DFT results

r2SCAN+D4 gives Cs3KRb2Au3Cl3 in #8 (remark: doubtful) a directional harmonic mean hole mass ⟨1/m<sub>h</sub>*⟩⁻¹ of 3.458 m_0. DFT-PBEsol predicts that Rb2TeO2F4 in I4/m (-2.4% uniaxial strain along [001], other dimensions held) has a lowest zone-centre optic mode frequency (negative when imaginary) of 61.36 cm^-1, an orientationally averaged electronic relative permittivity ε<sub>r</sub>,∞ of 2.228, a static refractive index n(0) averaged over directions of 1.492 and a birefringence n<sub>∥</sub> − n<sub>⊥</sub> relative to the optic axis of 0.045. WC gives MgPd<sub>2</sub>Al in Fm-3m, cubic a mean atomic volume of 14.9 Å³/atom. PBEsol+D3(BJ) predicts that CuHg<sub>2</sub>AlSe<sub>4</sub> in I-42m, tetragonal has a mean atomic volume of 24.6 Å³/atom.